DFT results

According to hybrid DFT (HSE06), Ga2Al2PAs3 (Fmm2) has a formation energy of -0.57 eV per atom.
According to rVV10, Hf2TiSb (P4/mmm) has a formation energy of -0.21 eV per atom.
According to MS2, Ca2SnTe3 (P-3m1) (remark: doubtful: it includes the strain energy of another functional's geometry) has a formation energy of -1.20 eV per atom.
According to DFT (PBEsol), NbZrMo4 (F-43m) has a formation energy of -0.02 eV per atom.
According to PET-OMAD-S (machine-learned potential), Ca2GeTe3 (P-3m1) has a formation energy of -1.09 eV per atom.
According to revTPSS, SrPd2Sb (R-3m) has a formation energy of -0.71 eV per atom.
According to DFT (r2SCAN), ZnAl2SeS3 (Cm) has a formation energy of -1.15 eV per atom.
According to AM05, ZrTiPt (P4/nmm) has a formation energy of -0.69 eV per atom.
At the hybrid DFT (HSE06) level, ordered In0.75Ga0.25P0.25Sb0.75 (R3m) shows a formation energy of -0.21 eV per atom.
According to SevenNet-0 (machine-learned potential), LiCa4B3N6 (Im-3m) has a formation energy of -1.21 eV per atom.
According to PET-MAD-S 1.6 (machine-learned potential), ScCuGa2 (R-3m) has a formation energy of -0.46 eV per atom.
At the r²SCAN+SOC level, AuInTe2 (P1) shows a formation energy of -0.26 eV per atom.
At the DFT (PBEsol) level, ordered PbSe0.25Te0.75 (Pmmm) shows a formation energy of -0.40 eV per atom.
At the DFT (r2SCAN) level, LaBiGa2O6 (R3) shows a formation energy of -2.30 eV per atom.
At the r²SCAN+rVV10 level, MgScPdSn (F-43m) shows a formation energy of -0.63 eV per atom.
At the DFT (LDA) level, Ti2ZnN (Cmcm) (remark: doubtful: it includes the strain energy of another functional's geometry) shows a formation energy of -1.31 eV per atom.
At the hybrid DFT (HSE06) level, W3Ru (Immm) shows a formation energy of 0.16 eV per atom.
At the rVV10 level, WSeTe (Pm) shows a formation energy of -0.20 eV per atom.
At the DFT (LDA) level, ordered Cd0.5Hg0.5S (Pmc2_1) (remark: doubtful: it includes the strain energy of another functional's geometry) shows a formation energy of -0.44 eV per atom.
According to DFT (r2SCAN), TiPdZnIn (F-43m) has a formation energy of -0.38 eV per atom.
According to optB86b-vdW, LuAu2In2 (I4/mmm) (remark: doubtful: it includes the strain energy of another functional's geometry) has a formation energy of -0.39 eV per atom.
At the SevenNet-0+D3(BJ) (machine-learned potential) level, Ga2PbBr6 (R3) shows a formation energy of -1.05 eV per atom.
At the WC level, NiCu2Al (I4/mmm) shows a formation energy of -0.28 eV per atom.
According to DFT (r2SCAN), Ba2CaH6 (Fm-3m) has a formation energy of -0.46 eV per atom.